## amorphous InGaZnO4 quenched at 3 K/ps, In atom (bonded to 6 O; to 5 O without the defect; 2.67 Å from the defect) at interstitial H (charge -1; as a hydroxyl; nearest metals Ga at 2.4 Å, Zn at 2.6 Å, Ga at 2.6 Å, In at 2.7 Å and In at 2.9 Å)
HSE06 on r2SCAN geometries results
remark: such values missed their lab check, which had only other elements; a learned potential made the glass; metals trap two of the electrons, and in HSE06 such forms are almost never as stable as charge +1; includes a lasting rearrangement of the glass
quadrupole coupling constant C_Q of ¹¹⁵In: -167 MHz

## amorphous In-Ga-Zn-O (In:Ga:Zn = 1:1:4), In atom (bonded to 5 O; 2.57 Å from the defect) at interstitial H (charge +1; as a hydroxyl; nearest metals Zn at 2.5 Å, In at 2.6 Å, Ga at 2.7 Å, In at 2.8 Å and Zn at 2.9 Å)
HSE06 on r2SCAN geometries results
remark: such values missed their lab check, which had only other elements; a learned potential made the glass
quadrupole coupling constant C_Q of ¹¹⁵In: -251 MHz

## amorphous In-Ga-Zn-O (In:Ga:Zn = 3:2:1), In atom (bonded to 6 O; 3.70 Å from the defect) at an O vacancy holding one H (charge +1; as H on metal; the missing O was bonded to 2 In and 1 Zn; nearest metals In at 1.9 Å, Zn at 2.3 Å, In at 2.6 Å, Ga at 2.9 Å and Ga at 3.3 Å)
LAK on r2SCAN geometries results
remark: such values missed their lab check, which had only other elements; a learned potential made the glass; includes a lasting rearrangement of the glass; the sign means little, as η is near 1
quadrupole coupling constant C_Q of ¹¹⁵In: -157 MHz

## amorphous In-Ga-Zn oxide (In:Ga:Zn = 3:1:1), In atom (bonded to 5 O; 3.13 Å from the defect) at an O vacancy holding one H (charge -1; as H on metal; the missing O was bonded to 3 In and 1 Ga; nearest metals Ga at 1.7 Å, In at 2.4 Å, In at 2.6 Å, In at 2.9 Å and In at 3.4 Å)
r2SCAN results
remark: such values missed their lab check, which had only other elements; a learned potential made the glass; it may ionize in a larger cell; metals trap two of the electrons, and in HSE06 such forms are almost never as stable as charge +1; includes a lasting rearrangement of the glass
quadrupole coupling constant C_Q of ¹¹⁵In: 180 MHz
electric field gradient asymmetry parameter: 0.80

## amorphous In-Ga-Zn oxide (In:Ga:Zn = 5:1:6), In atom (with a share of the trapped electrons; neighbours O at 2.07, 2.20 and 2.41 Å; H at 2.19 Å; nearest metal Zn at 2.61 Å; 2.18 Å from the defect) at an O vacancy holding one H (charge -1; as H on metal; the missing O was bonded to 1 In, 1 Ga and 1 Zn; nearest metals Ga at 1.6 Å, In at 2.2 Å, Zn at 2.9 Å, In at 3.3 Å and In at 3.5 Å)
LAK on r2SCAN geometries results
remark: such values missed their lab check, which had only other elements; a learned potential made the glass; it may ionize in a larger cell; metals trap two of the electrons, and in HSE06 such forms are almost never as stable as charge +1
quadrupole coupling constant C_Q of ¹¹⁵In: -296 MHz
electric field gradient asymmetry parameter: 0.42

## amorphous In-Ga-Zn-O (In:Ga:Zn = 4:1:1), In atom (bonded to 5 O; to 6 O without the defect; 2.51 Å from the defect) at an O vacancy (charge +2; the missing O was bonded to 3 In and 1 Ga; nearest metals Ga at 2.1 Å, In at 2.5 Å, In at 2.5 Å, In at 2.6 Å and Zn at 2.8 Å)
LAK on r2SCAN geometries results
remark: such values missed their lab check, which had only other elements; a learned potential made the glass
quadrupole coupling constant C_Q of ¹¹⁵In: 184 MHz

## amorphous In-Ga-Zn oxide (In:Ga:Zn = 2:1:1), In atom (bonded to 6 O at 2.09 to 2.53 Å), defect-free, quenched sample 2
LAK on r2SCAN geometries results
remark: such values missed their lab check, which had only other elements; a learned potential made the glass
quadrupole coupling constant C_Q of ¹¹⁵In: -224 MHz

## amorphous In-Ga-Zn-O (In:Ga:Zn = 3:1:2), In atom (bonded to 6 O at 2.06 to 2.31 Å), quenched sample no. 6, free of defects
HSE06 on r2SCAN geometries results
remark: such values missed their lab check, which had only other elements; a learned potential made the glass
quadrupole coupling constant C_Q of ¹¹⁵In: -199 MHz

## amorphous In-Ga-Zn-O (In:Ga:Zn = 4:2:3), In atom (bonded to 4 O; to 5 O without the defect; 2.57 Å from the defect) at an O vacancy holding two H (charge +2; as one H on metal and a hydroxyl; the missing O was bonded to 4 In; nearest metals In at 2.1 Å, In at 2.3 Å, In at 2.6 Å, In at 2.6 Å and In at 3.3 Å)
LAK on r2SCAN geometries results
remark: such values missed their lab check, which had only other elements; a learned potential made the glass
quadrupole coupling constant C_Q of ¹¹⁵In: 172 MHz

## amorphous In-Ga-O with In:Ga = 2:1, In atom (bonded to 5 O at 2.02 to 2.22 Å), quenched sample no. 1, free of defects
HSE06 on r2SCAN geometries results
remark: such values missed their lab check, which had only other elements; a learned potential made the glass
quadrupole coupling constant C_Q of ¹¹⁵In: 298 MHz

## amorphous In-Ga-O with In:Ga = 3:1, In atom (bonded to 6 O; 3.31 Å from the defect) at an O vacancy holding two H (charge +2; as one H on metal and a hydroxyl; the missing O was bonded to 3 In; nearest metals In at 1.8 Å, In at 2.2 Å, In at 2.3 Å, In at 3.7 Å and In at 3.7 Å)
LAK on r2SCAN geometries results
remark: such values missed their lab check, which had only other elements; a learned potential made the glass
quadrupole coupling constant C_Q of ¹¹⁵In: 160 MHz

## amorphous In-Ga-Zn-O (In:Ga:Zn = 5:1:3), In atom (bonded to 5 O at 2.10 to 2.17 Å), quenched sample no. 4, free of defects
HSE06 on r2SCAN geometries results
remark: such values missed their lab check, which had only other elements; a learned potential made the glass
quadrupole coupling constant C_Q of ¹¹⁵In: 243 MHz